hybrid DFT (HSE06) predicts that double perovskite Ba2NiMoO6 in Fm-3m, cubic has a calculated least direct gap of 3.74 eV.

RPBE gives orthorhombic Ti4Zn3Ga(112) in Pmmm, orthorhombic (slab: large) an adsorption energy of OH by RPBE of -1.76 eV.